DFT results

| compound | space group | functional | energy given off on taking up solid Si [eV per Si atom] | mass that the first step takes up as Si [%] |
|---|---|---|---|---|
| monoclinic HfO2 | P21/c | r2SCAN meta-GGA | 0.00 | 0.0 |